compound, symmetry, system, theory, remark, result
ZrTa3Si4, Pmmm, -, r2SCAN, -, heat of formation -0.28 eV atom⁻¹
GaInPSb, R3m, -1.6% uniaxial strain along [0001], LAK, -, computed E_g 0.49 eV
Ca6BiPbN2, Fm-3m, -, r2SCAN, without LO-TO splitting, top zone-centre optical mode 393 1/cm
Rb4MgCo3F12, Im-3m, -, PBE+U, -, heat of formation -2.85 eV atom⁻¹